Simulation summary

Compound; Symmetry; Case; Theory; Remark; Energy of substitution [eV]
K₂SnCl₆; #14; Cs replacing K (Cs_K), on 1 of 8 sublattice sites; vdW-DF-C09; doubtful: it includes the strain energy of another functional's geometry; -0.4